ZrTiV2Si2 (space group #99), on the lattice of ZrTiTa2Si2; revTPSS; average DOS within approximately ±0.2 eV of the Fermi level 0.604 states/eV per atom
Ga2AlAs2Sb5 (space group #160); MACE-MPA-0 (machine-learned potential); heat of formation 0.05 eV per atom
PdF4 (space group #43), +2.4% biaxial strain in the (001) plane; mTASK; calculated smallest direct gap 1.562 eV
V2Al3 (space group #12); PET-OMAD-S (machine-learned potential); Hill-averaged shear modulus G_H 78.77 GPa; E_VRH 196.1 GPa; isotropic Poisson ratio (VRH) 0.245; polycrystalline longitudinal sound velocity 7.393 km s⁻¹; transverse elastic wave velocity in the polycrystal 4.298 km s⁻¹; θ_D from elastic constants 585.8 K
cubic BAs (space group #216), -1% uniaxial strain along [001]; PET-OMAD-S+D3(BJ) (machine-learned potential); strain-induced change in total energy 0.819 meV per atom; uniaxial stress σ (positive in tension) -2.012 GPa
InGa4P4Sb (space group #160); r²SCAN; cell length a 4.013 Å; length of lattice vector c 49.33 Å; crystal density 4.628 g cm⁻³; mean nearest-neighbor separation 2.392 Å
Au2SnIn (space group #225); PBEsol; volume 20.8 Å3/atom
Ru2Ni3 (space group C2/m); HSEsol; net spin moment 0.66 μ_B/atom
TiO2 (space group #33), on the lattice of GeO2; HSE06; calculated band gap 5.65 eV [experimental value: unstrained TiO2 (tetragonal): band gap 3.05 eV]
TaVMoRh (space group #216); HSE06; calculated band gap 0.00 eV
Mg2Hg2SSe3 (space group #156); r²SCAN (remark: without LO-TO splitting); highest Γ-point phonon frequency 347 1/cm
NbAl7 (space group #225); PBEsol; bulk modulus 106 GPa